1. FeIrNi2 [No. 225]: MACE-MPA-0 (machine-learned potential) lowest optical phonon at the zone centre (negative if imaginary) 126.7 cm⁻¹